DFT results

Q: What does r2SCAN+rVV10 give for CdGaSbSe (space group R3m) (at 300 K)?
A: The 3rd-order/2nd-order force ratio in percent for thermal displacements with classical statistics is 19, the percentage contribution of four-phonon processes to the scattering of heat-carrying phonons is 19 and the coherences' conductivity κ_C as a percentage of total lattice thermal conductivity is 1.

Q: What does r2SCAN+rVV10 give for GeTe4Y4 (space group C2/m) (at 600 K)?
A: The 3rd-order/2nd-order force ratio in percent for thermal displacements with classical statistics is 25, the percentage contribution of four-phonon processes to the scattering of heat-carrying phonons is 10 and the coherences' conductivity κ_C as a percentage of total lattice thermal conductivity is 6.

Q: What does r2SCAN+rVV10 give for EuI2 (space group Pnma) (at 300 K)?
A: The 3rd-order/2nd-order force ratio in percent for thermal displacements with classical statistics is 25, the percentage contribution of four-phonon processes to the scattering of heat-carrying phonons is 8 and the coherences' conductivity κ_C as a percentage of total lattice thermal conductivity is 9.

Q: What does r²SCAN give for rhombohedral ErFO (at 300 K)?
A: The 3rd-order/2nd-order force ratio in percent for thermal displacements with classical statistics is 15, the percentage contribution of four-phonon processes to the scattering of heat-carrying phonons is 5 and the coherences' conductivity κ_C as a percentage of total lattice thermal conductivity is 5.